## the reaction (CH3)3CNH2* → CH3C(CH2)(CH3)NH2* + H* on Mo(110) precovered with 1.7 PhEt per nm², 1.75 nm² cell, PhEt: ethylbenzene
rev-vdW-DF2 results
remark: this method missed its lab check on clean surfaces' barriers; the layer rearranges into a higher form than its reference, and a lower one may exist; the search may have missed a lower arrangement of the layer; any barrier to entering the layer is left out
apparent activation energy relative to the gas-phase reactant: -0.26 eV